B4 MgS; r2SCAN+rVV10; maximum electromechanical coupling coefficient k_t² 7.6 %; d33,max 13.7 pC/N; piezoelectric coefficient e33 along the direction of its maximum 0.65 C/m²; largest thin-film transverse piezoelectric coefficient e31,f 0.60 C/m²; maximum piezoelectric voltage constant g33 192.5 mV m/N; maximum energy harvesting figure of merit e31,f²/ε 5.7 GPa
Zn2MoO4F2 in C2; r2SCAN+rVV10; maximum electromechanical coupling coefficient k_t² 5.7 %; d33,max 8.3 pC/N; piezoelectric coefficient e33 along the direction of its maximum 1.35 C/m²; maximum piezoelectric voltage constant g33 56.9 mV m/N; hydrostatic charge constant (dh) 4.2 pC/N; max. piezoelectric shear coefficient d_shear 17.9 pC/N
CuNa2SbCl6 in R3, rhombohedral; r2SCAN+rVV10; maximum electromechanical coupling coefficient k_t² 4.1 %; d33,max 16.3 pC/N; piezoelectric coefficient e33 along the direction of its maximum 0.27 C/m²; maximum piezoelectric voltage constant g33 230.0 mV m/N; hydrostatic charge constant (dh) 6.9 pC/N; max. piezoelectric shear coefficient d_shear 20.2 pC/N
PbRbF3 in R3c, rhombohedral; DFT (r2SCAN); maximum electromechanical coupling coefficient k_t² 14.9 %; d33,max 61.9 pC/N; piezoelectric coefficient e33 along the direction of its maximum 0.92 C/m²; largest thin-film transverse piezoelectric coefficient e31,f 1.11 C/m²; maximum piezoelectric voltage constant g33 313.5 mV m/N; maximum energy harvesting figure of merit e31,f²/ε 9.6 GPa
LiCl in F-43m, cubic; r2SCAN+rVV10; maximum electromechanical coupling coefficient k_t² 4.4 %; d33,max 10.2 pC/N; piezoelectric coefficient e33 along the direction of its maximum 0.29 C/m²; maximum piezoelectric voltage constant g33 241.0 mV m/N; hydrostatic charge constant (dh) 0.0 pC/N; max. piezoelectric shear coefficient d_shear 17.7 pC/N
TlPO3 in P-421c; r2SCAN+rVV10; maximum electromechanical coupling coefficient k_t² 0.1 %; piezoelectric coefficient e33 along the direction of its maximum 0.09 C/m²; largest thin-film transverse piezoelectric coefficient e31,f 0.18 C/m²; maximum energy harvesting figure of merit e31,f²/ε 0.2 GPa; hydrostatic charge constant (dh) 0.0 pC/N
Ce3GeO8 in I-42m, tetragonal; DFT (r2SCAN); maximum electromechanical coupling coefficient k_t² 2.1 %; d33,max 13.7 pC/N; piezoelectric coefficient e33 along the direction of its maximum 1.18 C/m²; largest thin-film transverse piezoelectric coefficient e31,f 1.65 C/m²; maximum piezoelectric voltage constant g33 46.3 mV m/N; maximum energy harvesting figure of merit e31,f²/ε 9.8 GPa
NaAlSiS4 in I-4; DFT (r2SCAN); maximum electromechanical coupling coefficient k_t² 5.0 %; d33,max 18.3 pC/N; piezoelectric coefficient e33 along the direction of its maximum 0.43 C/m²; largest thin-film transverse piezoelectric coefficient e31,f 0.76 C/m²; maximum piezoelectric voltage constant g33 230.2 mV m/N; maximum energy harvesting figure of merit e31,f²/ε 7.6 GPa
IrCaRbH6 in P3m1, trigonal; DFT (r2SCAN); maximum electromechanical coupling coefficient k_t² 0.2 %; piezoelectric coefficient e33 along the direction of its maximum 0.08 C/m²; largest thin-film transverse piezoelectric coefficient e31,f 0.18 C/m²; maximum energy harvesting figure of merit e31,f²/ε 0.5 GPa; hydrostatic charge constant (dh) 2.5 pC/N; lowest eigenvalue of the piezoelectric strain tensor d_3jk (field along polar axis 3) 0.4 pC/N
NbRbB2O6 in Cc, monoclinic; DFT (r2SCAN); maximum electromechanical coupling coefficient k_t² 25.1 %; d33,max 21.3 pC/N; piezoelectric coefficient e33 along the direction of its maximum 1.44 C/m²; largest thin-film transverse piezoelectric coefficient e31,f 0.73 C/m²; maximum piezoelectric voltage constant g33 167.0 mV m/N; maximum energy harvesting figure of merit e31,f²/ε 4.5 GPa
AlYCaO4 in I4mm, tetragonal; DFT (r2SCAN); maximum electromechanical coupling coefficient k_t² 2.6 %; d33,max 5.0 pC/N; piezoelectric coefficient e33 along the direction of its maximum 1.11 C/m²; largest thin-film transverse piezoelectric coefficient e31,f 0.67 C/m²; maximum piezoelectric voltage constant g33 34.2 mV m/N; maximum energy harvesting figure of merit e31,f²/ε 3.1 GPa
CdHSI in Pmn2_1, orthorhombic; DFT (r2SCAN); maximum electromechanical coupling coefficient k_t² 31.3 %; d33,max 59.1 pC/N; piezoelectric coefficient e33 along the direction of its maximum 1.34 C/m²; largest thin-film transverse piezoelectric coefficient e31,f 0.91 C/m²; maximum piezoelectric voltage constant g33 293.9 mV m/N; maximum energy harvesting figure of merit e31,f²/ε 5.3 GPa
CaMgOsH6 in F-43m; DFT (r2SCAN); maximum electromechanical coupling coefficient k_t² 8.4 %; d33,max 16.2 pC/N; piezoelectric coefficient e33 along the direction of its maximum 1.26 C/m²; largest thin-film transverse piezoelectric coefficient e31,f 1.31 C/m²; maximum piezoelectric voltage constant g33 95.5 mV m/N; maximum energy harvesting figure of merit e31,f²/ε 11.1 GPa
GaNd3O6 in Cmc2_1, orthorhombic; DFT (r2SCAN); maximum electromechanical coupling coefficient k_t² 0.2 %; d33,max 2.7 pC/N; piezoelectric coefficient e33 along the direction of its maximum 0.21 C/m²; largest thin-film transverse piezoelectric coefficient e31,f 0.38 C/m²; maximum piezoelectric voltage constant g33 20.5 mV m/N; maximum energy harvesting figure of merit e31,f²/ε 1.1 GPa
rhombohedral KIO3 in R3m; DFT (r2SCAN); maximum electromechanical coupling coefficient k_t² 52.9 %; d33,max 63.4 pC/N; piezoelectric coefficient e33 along the direction of its maximum 1.51 C/m²; largest thin-film transverse piezoelectric coefficient e31,f 0.40 C/m²; maximum piezoelectric voltage constant g33 419.0 mV m/N; maximum energy harvesting figure of merit e31,f²/ε 1.1 GPa
Rb2SbCl5 in I4mm; r2SCAN+rVV10; maximum electromechanical coupling coefficient k_t² 0.3 %; d33,max 2.8 pC/N; piezoelectric coefficient e33 along the direction of its maximum 0.07 C/m²; largest thin-film transverse piezoelectric coefficient e31,f 0.05 C/m²; maximum piezoelectric voltage constant g33 45.8 mV m/N; maximum energy harvesting figure of merit e31,f²/ε 0.0 GPa